4H-silicon carbide, mercury substitutional on silicon (HgSi), 4H polytype, charge -1, spin 1/2, on the hexagonal site of Si, about C1 symmetry, nucleus: Si with 4 C at 1.85 to 1.90 Å, 5.01 Å from the atom with the most spin by PBEsol on HSE06 geometries (remark: rough, as it's sensitive to the k-mesh; the isotropic part lacks core polarization) → ²⁹Si isotropic hyperfine coupling constant 10.1 MHz, ²⁹Si dipolar hyperfine coupling T (A∥ = a_iso + 2T) -1.51 MHz